DFT results

V8Rh (I4/mmm)
functional: PBEsol
lowest ω<sub>opt</sub>(Γ) (< 0 if imaginary): 148.1 1/cm

cadmium gallium sulfide (Cd<sub>2</sub>Ga<sub>2</sub>S<sub>5</sub>) (P-3m1), using the Mg<sub>2</sub>Ga<sub>2</sub>S<sub>5</sub> cell parameters
functional: PET-OMAD-S+D3(BJ) (machine-learned potential)
lowest ω<sub>opt</sub>(Γ) (< 0 if imaginary): 33.94 1/cm

ReVS₃Te (P3m1)
functional: r2SCAN+D3(BJ)
lowest ω<sub>opt</sub>(Γ) (< 0 if imaginary): 24.90 1/cm

barium gallium niobium oxide (Ba<sub>2</sub>GaNbO<sub>6</sub>) (Fm-3m), +1.5% (111) biaxial strain
functional: r2SCAN
lowest ω<sub>opt</sub>(Γ) (< 0 if imaginary): 122.2 1/cm
mean high-frequency relative permittivity: 4.729
n<sub>avg</sub> (long-wavelength limit, mean over directions): 2.175
Δn (n<sub>e</sub> − n<sub>o</sub>): -0.012

Ge5S4Se (R-3m)
functional: LDA
lowest ω<sub>opt</sub>(Γ) (< 0 if imaginary): -110.4 1/cm

Pd-Cu-Sn compound Pd<sub>2</sub>CuSn<sub>4</sub> (R-3m), [0001]–[1-100] shear strain: +5.4%
functional: PBEsol
lowest ω<sub>opt</sub>(Γ) (< 0 if imaginary): 49.94 1/cm

In<sub>3</sub>Al<sub>2</sub>AsSb<sub>4</sub> (R3m), at 2 gigapascals
functional: optPBE-vdW
lowest ω<sub>opt</sub>(Γ) (< 0 if imaginary): 24.08 1/cm

yttrium scandium gallium nitride (Y<sub>2</sub>ScGaN<sub>4</sub>) (Pmmm), using the Y<sub>2</sub>ScInN<sub>4</sub> cell parameters
functional: PBEsol
lowest ω<sub>opt</sub>(Γ) (< 0 if imaginary): -227.2 1/cm

Sn4MgS5 (R-3m), on the lattice of Pb4MgS5
functional: MACE-MPA-0 (machine-learned potential)
lowest ω<sub>opt</sub>(Γ) (< 0 if imaginary): -71.20 1/cm

ilmenite-type ZnSnO<sub>3</sub>, uniaxial strain ∥ [0001]: +1.2%
functional: HSE06
lowest ω<sub>opt</sub>(Γ) (< 0 if imaginary): 111.5 1/cm

Ca<sub>2</sub>N<sub>2</sub>F (C2/c), -2% (001) biaxial strain
functional: r2SCAN
lowest ω<sub>opt</sub>(Γ) (< 0 if imaginary): 143.1 1/cm

Zn-Ir-Au compound Zn<sub>3</sub>IrAu<sub>2</sub> (P4/mmm)
functional: PBEsol
lowest ω<sub>opt</sub>(Γ) (< 0 if imaginary): 53.19 1/cm

rubidium gold iodide (Rb<sub>5</sub>AuI<sub>4</sub>) (I4/mmm)
functional: PBEsol
lowest ω<sub>opt</sub>(Γ) (< 0 if imaginary): 12.99 1/cm
mean high-frequency relative permittivity: 3.023
n<sub>avg</sub> (long-wavelength limit, mean over directions): 1.739
Δn (n<sub>e</sub> − n<sub>o</sub>): -0.005

TiTaSi<sub>3</sub>C<sub>5</sub> (P3m1)
functional: r2SCAN
lowest ω<sub>opt</sub>(Γ) (< 0 if imaginary): 64.54 1/cm

Cr3N2 (R-3m)
functional: SevenNet-0 (machine-learned potential)
lowest ω<sub>opt</sub>(Γ) (< 0 if imaginary): 82.57 1/cm

rubidium sodium indium bromide (Rb<sub>2</sub>NaInBr<sub>4</sub>) (P2/m)
functional: PBEsol
lowest ω<sub>opt</sub>(Γ) (< 0 if imaginary): 27.71 1/cm
mean high-frequency relative permittivity: 3.323
n<sub>avg</sub> (long-wavelength limit, mean over directions): 1.823

barium lanthanum zirconium oxide (Ba<sub>2</sub>LaZrO<sub>6</sub>) (C2/m)
functional: r2SCAN
lowest ω<sub>opt</sub>(Γ) (< 0 if imaginary): 61.61 1/cm

Cr-Sn compound CrSn<sub>2</sub> (P6<sub>2</sub>22)
functional: r2SCAN
remark: not the ground state
lowest ω<sub>opt</sub>(Γ) (< 0 if imaginary): 17.60 1/cm

scandium yttrium nitride (Sc<sub>5</sub>Y<sub>3</sub>N<sub>8</sub>) (P4mm)
functional: PET-MAD-S 1.6 (machine-learned potential)
lowest ω<sub>opt</sub>(Γ) (< 0 if imaginary): 93.95 1/cm

LiScPb2O6 (R3), +1.6% uniaxial strain along [11-20], other dimensions held
functional: r2SCAN
lowest ω<sub>opt</sub>(Γ) (< 0 if imaginary): 119.8 1/cm
mean high-frequency relative permittivity: 5.643
n<sub>avg</sub> (long-wavelength limit, mean over directions): 2.376

scandium aluminum nitride (Sc<sub>6</sub>AlN<sub>7</sub>) (R-3)
functional: PET-OMat-S (machine-learned potential)
lowest ω<sub>opt</sub>(Γ) (< 0 if imaginary): 197.9 1/cm
direction-averaged lattice contribution to the thermal conductivity at 300 K: 11.30 W/(m K)
lattice thermal conductivity perpendicular to the c axis at 300 K: 11.20 W/(m K)
lattice thermal conductivity parallel to c (300 K): 11.49 W/(m K)
mean phonon thermal conductivity κ<sub>ph</sub> at 300 K, excluding phonon-isotope scattering: 11.30 W/(m K)

Nb-V-W compound NbVW (P-3m1), [0001]–[1-100] shear strain: +3.6%
functional: HSE06
lowest ω<sub>opt</sub>(Γ) (< 0 if imaginary): 130.7 1/cm

Cu-Co compound Cu<sub>2</sub>Co (P-3m1)
functional: HSE06
remark: doubtful
lowest ω<sub>opt</sub>(Γ) (< 0 if imaginary): 63.92 1/cm

nickel manganese germanide (Ni<sub>4</sub>MnGe<sub>3</sub>) (Im-3m)
functional: PBEsol
remark: not the ground state
lowest ω<sub>opt</sub>(Γ) (< 0 if imaginary): -60.62 1/cm